1. zinc-blende GaAs, pair made of gallium-site germanium and the gallium vacancy, lowest-energy state along the hop path: DFT (r2SCAN) (remark: this method missed its lab check) lowest principal value of the elastic dipole tensor for q = -2, EF = E_VBM (positive = expansive) -6.9 eV, P2 (principal elastic dipole components ordered P1 ≤ P2 ≤ P3, positive = expansive), q = -2, EF = E_VBM -6.6 eV, largest elastic dipole eigenvalue at charge -2, Fermi energy at the valence-band maximum (positive if the lattice expands) -6.1 eV
2. amorphous InGaZnO4 (cooled at 270 K/ps), H atom (of a hydroxyl; nearest O at 0.978 and 1.86 Å; its O has Zn at 2.03 Å (which has 4 O), In at 2.21 Å (6 O), In at 2.62 Å (6 O)) at an O vacancy holding two H (charge +2; as one H on metal and a hydroxyl; the missing O was bonded to 1 In, 1 Ga and 2 Zn; nearest metals Ga at 1.8 Å, Zn at 2.1 Å, In at 2.3 Å, Zn at 2.5 Å and Zn at 3.3 Å): DFT (r2SCAN) (remark: such values missed their lab check, which had only other elements; a learned potential made the glass) electric quadrupole coupling constant C_Q of the ²H nucleus 0.256 MHz, EFG tensor asymmetry 0.06
3. CH₃NH* → CH₂NH* + H* on Mo(111): RPBE//rev-vdW-DF2 activation barrier relative to the adsorbed reactant 0.77 eV
4. bare TiN(100) substrate compared with an amorphous Si₃N₄ substrate exposing 4.3 NH₂ and 4.3 NH sites per nm², initial uptake of tricarbonyl(trimethylenemethane)ruthenium after the inhibitor trichloro(propyl)silane (100 Pa; a full layer wherever it stays), under 10 Pa of precursor: transition-state theory on optB88-vdW//r2SCAN+rVV10 (no better than guessing on published processes) (remark: r2SCAN+rVV10 missed its lab check on sticking probabilities; first steps on ideal surfaces, not a film's selectivity; one patch of a glass that a learned potential made; the slab has a lower form; this approach missed its lab check on selectivity; uptake on Si3N4 is rough; uptake on TiN(100) is rough) log10 of the uptake rate on TiN(100) over that on Si₃N₄ at 150 °C 13.9